Calculated properties

HISS gives the Be–vacancy complex (Be_{Ga}–Va_{Ga}) in GaN (net spin 1 μB at charge +1 and 0 μB at charge 0, in a metastable form at charge 0) (remark: the same atoms are lower as another defect; such values missed their lab check) an emission linewidth at 0 K for electron capture by the +1 charge state of 0.47 eV and a full width at half maximum of the emission band at 0 K for hole capture at charge 0 of 0.48 eV. PBE0-D3(BJ) on r²SCAN+rVV10 geometries gives the reaction Si-O + HCl → Si-Cl + H-O of one molecule with one Si-O bond in amorphous SiOCN with 11% H (modelled as Si40O40N18C10H14) (at one 1.62 Å bond picked as typical, with the attacked Si bonded to 3 O and 1 N, and the leaving O to 2 Si at an angle of 120° to the bond) (remark: the glass is a bond-switching model; the attacked bond doesn't fully break; a higher saddle may lie on the way) a calculated Eg(Γ) at the transition state of 5.70 eV. DFT-r2SCAN gives La on Ti's site in TiSi2 [Cmcm] (rich limits set by the pure elements or spontaneous vacancies, ignoring other compounds) (remark: not checked against measurements) a dissolution energy of La from bulk La (Ti-rich) of 3.25 eV and a dissolution energy of La from bulk La (Si-rich) of 1.84 eV. DFT-HSE06 gives the Nb–vacancy complex (Nb_{Hf}–Va_{O}) in monoclinic HfO₂ (charge +2, spin 1/2, on the O site with 3 Hf at a mean 2.08 Å, about C1 symmetry, nucleus: Hf with 7 O at 2.04 to 2.27 Å, 3.42 Å from the atom with the most spin) a local spin population from Voronoi analysis of 0.003 electrons and a d-projected spin magnetization within the atom's PAW sphere of 0.002 electrons. DD-PBE0 on HSE06 geometries predicts that the divacancy (Va_{C}–Va_{C}) in diamond (C) (charge -1, spin 1/2, about Cs symmetry, nucleus: C with 3 C at 1.50 Å, 2.64 Å from the atom with the most spin) (remark: may be spin-contaminated) has a ¹³C Fermi contact term a of 229 MHz, an axial component b of the carbon-13 hyperfine tensor (A∥ = a + 2b) of 40.6 MHz and a local spin population from Voronoi analysis of 0.391 electrons. PBEsol on r²SCAN geometries predicts that a Sc-on-Si substitution in NbSi₂ [P6₂22] (rich limits set by the pure elements or spontaneous vacancies, ignoring other compounds) (remark: not checked against measurements) has a dissolution energy of Sc from bulk Sc (Nb-rich) of 0.50 eV and a dissolution energy of Sc from bulk Sc (Si-rich) of 1.49 eV. binary-encounter-Bethe (BEB) theory on G0W0 levels//ωB97X-D3(BJ) predicts that gaseous Mo(CO)4(py) (name: tetracarbonyl(pyridine)molybdenum) (remark: not checked against measurements) has a Maxwellian electron-impact ionization rate coefficient at Te = 2 eV of 1.9e-15 m³/s, a Maxwellian electron-impact ionization rate coefficient at Te = 3 eV of 1e-14 m³/s, a Maxwellian electron-impact ionization rate coefficient at Te = 5 eV of 5.1e-14 m³/s and a Maxwellian electron-impact ionization rate coefficient at Te = 10 eV of 2.3e-13 m³/s. PBEsol ΔSCF on r²SCAN+rVV10 geometries gives a surface Al atom (bonded to 3 N, and to N of the adsorbate; 0.1 Å above the adsorbate-free surface's top heavy atom; one of 3 alike) beside reacted W(NtBu)2(NMe2)2 (split into C10H24N3W (on Al and N) and C2H6N (on Al)) on pristine AlN(10-10) (coverage 0.59 per nm²) (remark: its lab check passed, but had no case like this; its calibration, in a metal, may not carry over; other products may be lower) an Al 2p3/2 binding energy (referenced to the vacuum level of the adsorbate-free surface, calibrated to one measured line) of 77.59 eV.